Formula & System & Method & Remark & Result \\
\hline
Σ3 (112)[1-10] symmetric tilt grain boundary in bcc Mo & elongated normal to the grain boundary at 0 K with transverse dimensions constrained, 20-site bicrystal of least width 2.7 Å, boundaries separated by 13 Å, 450 eV plane-wave cutoff, strain based on the clean bicrystal's length, positive values tensile & RPBE & - & normal stress at 18% elongation 34.8 GPa; normal stress at 21% elongation 36.7 GPa \\
Th replacing Ir at the Σ5 [001](210) symmetrical tilt boundary of fcc Ir & 0 K tensile test normal to the GB at fixed cross section, one Th solute per 0.17 nm² of GB, bicrystal model with 30 sites, 3.9 Å smallest width and 13 Å GB spacing, elongation relative to the clean bicrystal, tension positive & RPBE & - & normal stress at 15.75% elongation 21.4 GPa; normal stress at 16.5% elongation 18.1 GPa; normal stress at 18% elongation 16.2 GPa \\
Pb replacing Cu at the Σ5 [001](310) symmetrical tilt boundary of fcc Cu & 0 K tensile test normal to the GB at fixed cross section, one Pb solute per 0.20 nm² of GB, bicrystal model with 40 sites, 3.6 Å smallest width and 12 Å GB spacing, elongation relative to the clean bicrystal, tension positive & RPBE & - & normal stress at 0% elongation -5.8 GPa; normal stress at 3% elongation -1.5 GPa; normal stress at 6% elongation 2.1 GPa; normal stress at 9% elongation 4.8 GPa; normal stress at 12% elongation 6.7 GPa; normal stress at 15% elongation 8.0 GPa \\
Hg replacing Al at the Σ5 [001](210) symmetrical tilt boundary of fcc Al & 0 K tensile test normal to the GB at fixed cross section, one Hg solute per 0.18 nm² of GB, bicrystal model with 32 sites, 4.0 Å smallest width and 15 Å GB spacing, elongation relative to the clean bicrystal, tension positive & DFT (PBEsol) & - & normal stress at 0% elongation -2.1 GPa; normal stress at 3% elongation 1.1 GPa; normal stress at 6% elongation 3.6 GPa; normal stress at 9% elongation 5.5 GPa; normal stress at 12% elongation 7.0 GPa; normal stress at 15% elongation 7.8 GPa \\
Tl substituting for Au at the Σ7 (321)[-111] symmetric tilt grain boundary in fcc Au & 0 K tensile test normal to the GB at fixed cross section, one Tl solute per 0.32 nm² of GB, bicrystal model with 44 sites, 5.1 Å smallest width and 12 Å GB spacing, elongation relative to the clean bicrystal, tension positive & RPBE & not fully relaxed; a rearranged structure's, as it has already given way in part & normal stress at 12.75% elongation 2.8 GPa; normal stress at 13.5% elongation 2.7 GPa; normal stress at 15% elongation 2.9 GPa \\
Σ3 (111)[1-10] symmetric tilt grain boundary in bcc W & elongated normal to the grain boundary at 0 K with transverse dimensions constrained, 30-site bicrystal of least width 4.5 Å, boundaries separated by 14 Å, 520 eV plane-wave cutoff, strain based on the clean bicrystal's length, positive values tensile & RPBE & not fully relaxed & normal stress at 24% elongation 26.9 GPa \\
perfect crystal of CsCl-type IrAl & uniaxial extension normal to (111), 0 K, transverse dimensions held constant, no shearing, minimal periodic cell forbids slip, + = tension & DFT (PBEsol) & - & normal stress at 31.5% elongation 35.6 GPa; normal stress at 33% elongation 35.5 GPa; normal stress at 36% elongation 35.2 GPa; normal stress at 39% elongation 34.7 GPa \\
perfect crystal of hcp Ru & uniaxial extension normal to (101̄2), 0 K, transverse dimensions held constant, no shearing, minimal periodic cell forbids slip, + = tension & RPBE & - & normal stress at 0% elongation -0.1 GPa; normal stress at 3% elongation 14.5 GPa; normal stress at 6% elongation 25.2 GPa; normal stress at 9% elongation 32.2 GPa; normal stress at 12% elongation 35.5 GPa; normal stress at 13.5% elongation 35.6 GPa \\